Computed values

Zn<sub>3</sub>P<sub>2</sub>S<sub>8</sub> [P-4n2]
functional: r2SCAN meta-GGA
remark: without LO-TO splitting
maximum zone-center phonon frequency (no LO-TO splitting): 621 1/cm

Nb<sub>2</sub>FeNiSn<sub>2</sub> [I-42d], 300 K
functional: r2SCAN meta-GGA
wavenumber below which modes carry 50% of the heat in a polycrystal with 100 nm grains: 103 1/cm
wavenumber below which modes carry 90% of the heat in a polycrystal with 100 nm grains: 188 1/cm